First-principles data

niobium vanadium boride (Nb2V2B3) in C2/m by r²SCAN => mean distance from the B site to its 6 nearest neighbours 2.197 Å